First-principles data

compound  symmetry  case  functional  result  experimental value
monoclinic I₄RaSr  P2₁/m  -  HSEsol  ΔH_f -1.92 eV per atom  -
K2Be3O3S  P321  -  r2SCAN+rVV10  density ρ 1.84 g/cc; energy of cohesion 5.03 eV per atom  -
cubic BaIrMgO₆Sr  F4̄3m  -  r2SCAN meta-GGA  magnetization M 0.00 μ_B/atom  -
tolovkite (IrSSb)  P2₁3  -  r2SCAN meta-GGA  density ρ 10.26 g/cc; energy above the lowest-energy combination of other phases -110 meV per atom; energy of cohesion 4.80 eV per atom  density 10.45 g/cm³ (pyrite type, 298 K, ordered, X-ray density)
rhombohedral C₂O₆RbTi  R3̄m  -  r2SCAN+rVV10  magnetization M 0.00 μ_B/atom  -
orthorhombic GeReTa  Ima2  compare: mixture  DFT-LDA  LDA equilibrium volume 15.11 A^3/atom; LDA formation energy -0.226 eV per atom  -
rhombohedral B₄CV₃  R3̄m  -  DFT (PBE)  ΔH_f -0.65 eV per atom  -
Ce3Y4O12  R3  -  the RPA on formation and cohesion (on PBEsol's orbitals)  formation energy from exact exchange plus RPA correlation (EXX+RPA) -3.73 eV per atom  -
monoclinic KNiO  C2/m  -  r2SCAN+rVV10  ΔH_f -0.95 eV per atom  -
orthorhombic As₂Ba₄O  Aem2  -  r2SCANh  magnetization M 0.00 μ_B/atom  -
tetragonal Au₂CsKS₄  P4/m  -  r2SCAN meta-GGA  volume per atom 27.2 A^3/atom  -
orthorhombic Cs₂NiO₃  Cmcm  -  a learned potential  MLIP-relaxed energy of the most stable alternative polymorph from a structure search relative to the MLIP-relaxed crystal -112 meV per atom  -
tetragonal Mn₃N₄Th  I4̄2m  -  r2SCAN meta-GGA  density ρ 7.90 g/cc; energy of cohesion 5.21 eV per atom; D(E_F) 0.287 per eV per atom  -
orthorhombic BeO₃Si  Aem2  -  HSE06 hybrid DFT  ε_inf 2.49; min. optical phonon freq. (Γ point) 133 cm^-1; ω_max(Γ) with LO–TO splitting 1211 cm^-1  -
Ti2FeRuB2  Pmn21  -  DFT (PBEsol)  magnetization M 0.00 μ_B/atom  -
orthorhombic GdPS  Pnma  -  DFT (PBE)  B_0 82 GPa  -
cubic AsLi₂Na  Fm3̄m  -  r2SCANh  ΔH_f -0.73 eV per atom  -
rhombohedral K₂O₃Sn₂  -  -  r2SCAN meta-GGA  ΔH_f -1.58 eV per atom  -
cubic In₂LiNi  Fm3̄m  -  derived from the RPA on formation and cohesion (on PBEsol's orbitals)  RPA formation energy per Li atom -1.11 eV  -
tetragonal CuKS₂Zn  I4̄m2  -  r2SCAN meta-GGA  density ρ 3.86 g/cc; energy above the lowest-energy combination of other phases 21 meV per atom; energy of cohesion 3.33 eV per atom  CuKS2Zn (tetragonal, I4/mmm): density 3.78 g/cm³ (calculated from X-ray cell)
Na6Mn5Te8  C2  -  r2SCAN meta-GGA  ΔH_f -0.86 eV per atom  -
cubic BGeMn₃  Pm3̄m  -  r2SCAN meta-GGA  ΔH_f -0.08 eV per atom  -
KMn4AsS3  Cmmm  -  r2SCAN meta-GGA  magnetization M 0.00 μ_B/atom  -
hexagonal MnNbSi  P6̄2m  -  DFT (PBE)  B_0 184 GPa  -